At the r2SCAN on HSE06 geometries level, a Hf monovacancy neighboring Hf-site Si in monoclinic hafnium dioxide (P2₁/c, monoclinic) (charge -3, spin 1/2, about C1 symmetry, nucleus: Hf with 7 O at 2.03 to 2.23 Å, 2.11 Å from the atom with the most spin) shows a Voronoi spin population of the atom of -0.015 electrons.

At the RPBE level, interstitial Sc in ScAl (Pm3̄m, cubic) (with one Al atom displaced off-site) (remark: may depend on the cell's size; it's magnetic in only some functionals) shows a μ_Sc of the defect atom (local, > 0 if aligned with the cell moment) of 0.00 Bohr magnetons.

At the rev-vdW-DF2 level, the reaction MoO(OH)F2* + H* → MoOF2* + H2O* on Mo(110) (remark: the saddle is only one stage's, and another may be higher; DFT didn't follow the whole path) shows a length of the breaking Mo-O bond in the transition state of 2.08 Å, an O-H separation at the saddle point for the nascent bond of 1.32 Å, an imaginary frequency of the transition state (magnitude, rigid slab) of 1343 1/cm, a q_ads(TS), net Bader charge of -1.42 e and a ZPE correction to the forward barrier of -0.10 eV.

According to DD-r2SCAN, interstitial Ga in InGaZnO4 (P2/m) (with its cations ordered, net spin 1 μB at charge +2 and 0 μB at charge +1, in a metastable form at charge +1) (remark: one charge is never the lowest (negative U); the same atoms are lower as another defect; such values missed their lab check) has a full width at half maximum of the emission band at 0 K for hole capture at charge +1 of 0.55 eV.

At the HSE06 on r2SCAN+rVV10 geometries level, a free-standing (110) slab of tetragonal (P42/nmc) Hf₀.₅Zr₀.₅O₂ with 6 cation layers (top and bottom each with 1 replacement(s) of one O by 2 F per 26 Å² cell, alternating atomic layers of Hf and Zr, (hkl) in the 3.6 × 3.6 × 5.2 Å setting) (remark: not checked against measurements; it may have no barrier to the lower form; only metastable; the k-mesh can miss a band edge) shows an ionization potential (IP) at the face with the higher vacuum level of 9.05 eV, an ionization energy of the surface with the lower vacuum level of 8.98 eV, an electron affinity (EA) at the higher-vacuum-level face of 3.59 eV, an electron affinity (EA) on the lower-vacuum-level side of 3.52 eV and a calculated band gap (counting any surface states) of 5.46 eV.

At the HSE06 level, Sc-doped wurtzite AlN with Sc on 16.7% of cation sites, filling adjacent (0001) planes one after another (fully relaxed Al₄₀Sc₈N₄₈ supercell) (remark: the same calculation in r2SCAN+rVV10 missed its lab check) shows an electromechanical coupling factor kt² of 8.1 %.

According to transition-state theory on optB88-vdW//r2SCAN+rVV10, bis(ethylbenzene)molybdenum adsorbed on a full inhibitor layer of ethanol (bound by EtOH + OH* → C2H5O* + H2O; 5.4 per nm²), less one molecule per cell, on amorphous Al₂O₃ film surface with an areal OH density of 7.2/nm² (supercell area 1.11 nm², p_gas = 10 Pa) (remark: not checked against measurements; crowded by its periodic images; one patch of a glass that a learned potential made; the slab has a lower form; with estimated vibrations) has a log10 θeq of the intact molecule at 250 °C, neglecting reactions of -3.0.

According to rev-vdW-DF2//r2SCAN+rVV10, the etch step *RuCl2 + *Cl → RuCl3(g) (the Ru is an adatom, and takes Cl from the terrace) on Ru(0001) bearing 1.0 terrace Cl per nm² (surface unit cell of 1.01 nm²) (remark: not checked against measurements; the open-shell product is less sure) has an overall reaction energy to the desorbed products of 6.10 eV and a desorption energy of the gaseous product from its lowest adsorbed form found of 5.08 eV.

According to ωB97M-V//ωB97X-D3(BJ), dissociative ionization of gas-phase WO₂Br by electron impact to give WO₂⁺ + Br + 2e⁻ (remark: not checked against measurements) has a thermodynamic threshold (T = 0 K) of 12.95 eV.

According to scalar-relativistic MP2, an isolated N⁰–Cd⁰ atom pair (lowest state found, referenced to the free atoms) (remark: not checked against measurements) has a pair potential V(r) at r = 1 Å of 51.17 eV, a pair potential V(r) at r = 1.1 Å of 32.58 eV, a pair potential V(r) at r = 1.2 Å of 20.69 eV, a pair potential V(r) at r = 1.3 Å of 13.45 eV, a pair potential V(r) at r = 1.4 Å of 8.047 eV and a pair potential V(r) at r = 1.5 Å of 4.897 eV.

At the PBEsol level, the band of the Hf-N stretch of N bonded to two C and Hf (mixed with the rock of CH3 bonded to N; the higher in wavenumber of 2 such; one mode per cell) at the reacting site before the step O-H* + O-Hf(C5H5)(NMe2)2* → (O)2Hf(C5H5)(NMe2)* + HNMe2 (earlier: HfCp(NMe2)3 binds at O-H and loses NMe2 as HNMe2) on amorphous SiO₂ surface model (OH coverage = 4.1 nm⁻²) (1.5 nm² supercell) (remark: not checked against measurements; one small patch, and a learned potential made the glass) shows an infrared intensity per cell for polarization perpendicular to the surface of 0.6 km/mol.

According to r²SCAN, Co replacing Cd at the I2 fault, (0001) plane, in CdS (cadmium(II) sulfide) (P6₃mc, hexagonal) (in the q = 0 charge state) has a magnetic moment of the cobalt atom on the lattice site closest to the fault of 2.50 Bohr magnetons and a magnetic moment of the cobalt atom at a site remote from the fault plane of 2.50 Bohr magnetons.

At the r2SCAN+rVV10 level, an O atom (in CH3O; bonded to C, and to 3 La of the surface; accepting an H bond from O) of reacted MeOH (split into CH3O (on La) and H (on La and O)) on bare hexagonal La2O3(0001) (coverage 0.83 per nm²) (remark: other products may be lower) shows a d_O-C of 1.39 Å, a min. O-La bond length (to surface) of 2.54 Å, a max. O-La bond length (adsorbate-substrate) of 2.93 Å, an accepted H-bond length (H···acceptor, O donor) of 1.76 Å and a height above the topmost non-hydrogen atom of the adsorbate-free surface of 1.1 Å.

At the rev-vdW-DF2 level, NH₂ on NH/Ir(111) at a precoverage of 5.8 NH/nm² (1.03 nm² surface supercell) shows a sum of net atomic Bader charges over the adsorbate of -0.26 e, a work function shift upon adsorption of -0.41 eV and a highest-frequency harmonic mode of the adsorbate of 3430 1/cm.

According to HSE06-D3(BJ)//r2SCAN+rVV10, the reaction N-H* + AlCl3 → N-AlCl2* + HCl (first ligand exchange) on NH₂- and H-covered AlN(101̄0), each outermost Al bearing one NH₂ and each outermost N one H (surface cell area 0.93 nm²) (remark: not checked against measurements) has a reactant adsorption energy (negative if bound) of -2.68 eV, a reaction energy after desorption of the gaseous product, relative to the separated reactants of -1.19 eV, a reaction energy ΔE, separated reactants → separated products, at the most favorable site found of -1.82 eV, a reaction energy excluding product desorption (separated reactants to adsorbed products) of -2.47 eV and an energy cost of desorbing the gaseous product from the surface of 1.27 eV.

According to r2SCAN+rVV10, the reaction Ru(EtCp)* + H2 → RuH* + EtCpH on amorphous Si3N4 with 4.3 NH2 and 4.3 NH per nm², carrying the product of N-H* + Ru(EtCp)(dmpd) → N-Ru(EtCp)* + Hdmpd (1.16 nm² surface unit cell) (remark: not checked against measurements; its edge-sharing tetrahedra may be unusually reactive; one patch of a glass that a learned potential made; the precursor's own reaction is doubtful; the reference surface relaxed to a lower form; the slab has a lower form; the surface rearranged as it relaxed) has a reaction energy before product desorption, relative to the separated reactants of 0.44 eV, an overall energy change of reaction from isolated reactants to isolated products of 3.06 eV and a reaction energy for desorption of the gaseous product of 2.62 eV.